- an isolated pair of neutral Ne and Cl atoms, lowest electronic state found, relative to the separate atoms: scalar-relativistic ωB97M-V (remark: not checked against measurements) E_int at R = 0.125 Å 8774.4 eV, E_int at R = 0.15 Å 6470.6 eV, E_int at R = 0.2 Å 3814.0 eV, E_int at R = 0.25 Å 2399.5 eV, E_int at R = 0.3 Å 1595.1 eV, E_int at R = 0.35 Å 1117.2 eV